DFT results

Cs2KNaOAt2 (Immm) by PBEsol → atomic volume 38.4 Å^3/atom
intermetallic MgZr2Rh (P4mm), at a pressure of 4.5 GPa by PBEsol → atomic volume 18.4 Å^3/atom
Rb2Na2MgZn3As4 (Fmm2) by PET-OMat-S+D3(BJ) (machine-learned potential) → atomic volume 24.3 Å^3/atom
OsIr7 (Fm-3m) by SevenNet-0 (machine-learned potential) → atomic volume 14.6 Å^3/atom